| crystal | space group | method | remark | net magnetization [Bohr magnetons per atom] |
|---|---|---|---|---|
| pyrite copper ditelluride | - | DFT (r2SCAN) | - | 0.00 |
| sodium yttrium oxide | No. 166 | DFT (r2SCAN) | - | 0.00 |
| Nb<sub>2</sub>Ni<sub>4</sub>O<sub>9</sub> | No. 60 | DFT (r2SCAN) | - | 0.00 |
| PtTe2 | P-3m1 | DFT (r2SCAN) | - | 0.00 |
| BaCo2(AsO4)2 | R-3 | DFT (r2SCAN) | the magnetic order is undecided | 0.46 |
| Dy<sub>2</sub>TeS<sub>2</sub> | No. 62 | DFT (r2SCAN) | 4f moments left out | 0.00 |
| Ga<sub>2</sub>CuRh | No. 67 | DFT (r2SCAN) | - | 0.00 |
| Gd3NbO7 | Cmcm | DFT (r2SCAN) | the magnetic order is undecided | 0.00 |
| Rh3PtH | Pm-3m | DFT (r2SCAN) | the magnetic order is undecided | 0.43 |
| InCo<sub>8</sub>Zr<sub>3</sub> | No. 156 | DFT (r2SCAN) | the magnetic order is undecided | 0.87 |
| Hf<sub>2</sub>CN<sub>4</sub> | No. 164 | DFT (r2SCAN) | - | 0.00 |
| NbTi<sub>15</sub>S<sub>32</sub> | No. 166 | r²SCANh | - | 0.00 |
| rhombohedral AlPd | - | DFT (r2SCAN) | - | 0.00 |
| RuSi<sub>4</sub>P<sub>4</sub> | No. 1 | DFT (r2SCAN) | - | 0.00 |
| Pb2Bi2Se5 | P-3m1 | vdW-DF-cx | - | 0.00 |
| InY<sub>3</sub>N<sub>2</sub> | No. 194 | hybrid DFT (HSE06) | - | 0.00 |
| Y2Ni16Zn | R3m | DFT (r2SCAN) | - | 0.38 |
| GaZrY | No. 194 | DFT (r2SCAN) | - | 0.58 |
| PtCu<sub>7</sub>P<sub>8</sub>N<sub>16</sub> | No. 82 | B3LYP | - | 0.00 |
| Ta3Co | Pm-3n | DFT (r2SCAN) | - | 0.00 |
| Be<sub>3</sub>Co | No. 139 | DFT (r2SCAN) | - | 0.25 |
| TlPm<sub>2</sub>Te | No. 63 | r²SCAN+rVV10 | 4f moments left out | 0.00 |
| CuHfSiAs | No. 129 | DFT (r2SCAN) | - | 0.00 |
| Hf4BN2 | C2/m | DFT (r2SCAN) | - | 0.00 |